First-principles data

crystal, space group, functional, result
rhombohedral strontium lanthanum oxide Sr3La4O9, "R3, No. 146", r2SCAN shifted to the HSE06 gap, n(E ⊥ c) at 589 nm 1.94; c-axis refractive index at 589 nm 1.92
monoclinic potassium scandium uranium telluride K3Sc2UTe6, "C2/m, No. 12", r2SCAN+rVV10, hull distance 10 meV atom⁻¹; cohesive energy Ec 4.08 eV/atom; D_calc 4.97 g/cm^3; formation enthalpy with spin-orbit coupling -1.380 eV/atom
AlMo4Se8, F-43m, HSE06, calculated energy band gap 0.90 eV
hexagonal potassium lanthanum selenide KLaSe2, "P63/mmc, No. 194", r2SCAN+rVV10, ΔE(VB1–VB2) 0.00 eV
tetragonal intermetallic TiTaSn, "I4/mmm, No. 139", r2SCAN, D_calc 9.88 g/cm^3
orthorhombic intermetallic MnIr3, "Pmm2, No. 25", r2SCAN, electronic density of states N(EF) with SO coupling 0.76 per eV per atom; cohesive energy per atom with spin-orbit coupling (SOC) 5.82 eV/atom
tetragonal intermetallic HfPd2Cu, "I4/mmm, No. 139", r2SCAN, formation energy -0.64 eV/atom
rhombohedral potassium zirconium sulfide KZrS2, "R-3m, No. 166", r2SCAN, intensity reflection coefficient at 450 nm 25 %; intensity reflection coefficient at 550 nm 13 %; intensity reflection coefficient at 633 nm 9 %; intensity reflection coefficient at 650 nm 8 %
rhombohedral B2Cl8LiRb, "R-3, No. 148", r2SCAN, minimum B–Cl interatomic distance 1.86 Å; minimum Li–Cl interatomic distance 2.64 Å; minimum Rb–Cl interatomic distance 3.49 Å
orthorhombic intermetallic Mg8NiIn2, "Immm, No. 71", r2SCAN, electronic DOS at the Fermi energy 0.37 per eV per atom
Sc4C2Se, Cmcm, r2SCAN, elastic constant C44 74.0 GPa; elastic constant C55 81.4 GPa; elastic constant C66 90.3 GPa
monoclinic chromium tantalum telluride CrTa2Te6, "C2/m, No. 12", r2SCAN+rVV10, number of electrons in occupied 3d states per Cr atom 4.9; Cr 3d-band center vs. EF (occupied states) -2.18 eV; number of electrons in occupied 5d states per Ta atom 4.0; Ta 5d-band center vs. EF (occupied states) -2.76 eV; number of electrons in occupied 5s states per Te atom 1.8; Te 5s-band center vs. EF (occupied states) -11.41 eV
triclinic C8H6EuNO8, "P-1, No. 2", r2SCAN+rVV10, effective mass mn* for electrons 6° away from [111] 6.7 m0; effective mass mn* for electrons 12° away from [10−1] 22 m0
orthorhombic Ca2NO3P, "Pnma, No. 62", r2SCAN shifted to the HSE06 gap, threshold energy for direct absorption of 1 per micrometer 5.74 eV; calculated absorption onset energy minus bandgap 0.26 eV; threshold energy for direct absorption of 10 per micrometer 6.45 eV; α_direct at λ = 589 nm 0.00 per μm; theoretical maximum power conversion efficiency of a 0.5 μm thick solar cell from direct absorption 0.0 %
Ta3RuAl2C, Fd-3m, r2SCAN, ε′(633 nm) 4.2; dielectric loss factor ε″ at 633 nm wavelength 23
orthorhombic palladium copper germanide Pd6Cu5Ge, "Cmmm, No. 65", r2SCAN, "plasma frequency ωp 4.38 eV; vF,rms 6.64 ×10⁵ m/s; ρλ 18.1 ×10⁻¹⁶ Ω m²; plasma frequency along the direction where it is lowest 4.15 eV; maximum Drude plasma frequency 4.77 eV; product of bulk resistivity and mean free path (ρ0λ) along the optimal axis 15.1 ×10⁻¹⁶ Ω m²"
cubic At6Fr2GdK, "Fm-3m, No. 225", r2SCAN+rVV10, m*_DOS (electrons) 23 m0; conduction band effective density of states Nc at 300 K 2.7e+21 per cm³; splitting between the lowest CB and the next like-spin CB 0.04 eV; separation between Ec↑ and Ec↓ 0.70 eV; hole effective mass 1.4 m0; hole DOS effective mass 4.9 m0
C4H4Li2O6, P21/c, r2SCAN+rVV10, effective mass of electrons 5.20 m0
monoclinic intermetallic TaPd8Au2, "C2/m, No. 12", r2SCAN, Bader partial charge averaged over Ta sites 1.71 e; Bader partial charge averaged over Pd sites -0.17 e; Bader partial charge averaged over Au sites -0.17 e
Cd(H2PO2)2, C2/c, r2SCAN+rVV10, average Bader volume per Cd atom 14.7 Å3; average Bader volume per H atom 9.7 Å3; average Bader volume per P atom 4.8 Å3; average Bader volume per O atom 16.4 Å3
triclinic GeS3Tl2, "P-1, No. 2", r2SCAN+rVV10, main component Vzz of the EFG tensor at Ge -6.90 ×10²¹ V/m²; EFG asymmetry (Ge) 0.97; size of the Ge NMR quadrupolar coupling CQ 32.7 MHz; position of the highest-frequency peak in the germanium NQR spectrum 5.01 MHz
tetragonal intermetallic MgPd2Pt5, "I4/mmm, No. 139", r2SCAN, V/N 15.1 A^3/atom
rhombohedral BaNiO8Se2, "R-3, No. 148", r2SCAN+U, Ni atomic magnetic moment μ(Ni) 1.73 Bohr magnetons
tetragonal intermetallic MgIr3Ga2, "P4/mmm, No. 123", r2SCAN, elastic constant C11 355 GPa; elastic constant C12 151 GPa; elastic constant C13 139 GPa; elastic constant C33 320 GPa; elastic constant C44 106 GPa; elastic constant C66 116 GPa